Calculated properties

formula; space group; system; functional; remark; surface energy γ [J/m²]
K2FeAlO4; C2221, No. 20; (111) facet; r2SCAN+U; may be polar; 1.00